First-principles data

We ran PBE on chromium telluride (Cr5Te8) [P-3m1] and found that its density of states within about 0.4 eV of the Fermi energy is 0.435 states/eV per atom, its spin polarization near the Fermi level is 66.01 % and its highest spin moment of any atom is 2.893 μB.